Computed values

At the DFT (PBEsol) level, ordered Mg0.75Zn0.25O (space group Imm2) (-1% uniaxial strain along [100]) shows a calculated band gap of 2.41 eV.

According to DFT-LDA, D022 vanadium trialuminide (space group I4/mmm) (+1.2% biaxial strain in the (001) plane) has an atomic volume of 14.3 Å³ per atom.